Task: estimate the r²SCAN+rVV10 result for a polar Pca2_1 ZrO2(111) slab between the (0001) faces of two ruthenium electrodes shorted together (8 cation planes thick, hcp Ru strained to fit the film, abrupt single-domain model, polarization counted from cubic fluorite, planes counted from the interface that the polarization points away from) (remark: not checked against measurements).
Answer: mean cation Bader charge in cation plane 1 2.58 e, mean cation Bader charge in cation plane 2 2.68 e, mean cation Bader charge in cation plane 3 2.68 e, mean cation Bader charge in cation plane 4 2.68 e, mean cation Bader charge in cation plane 5 2.68 e and mean cation Bader charge in cation plane 6 2.68 e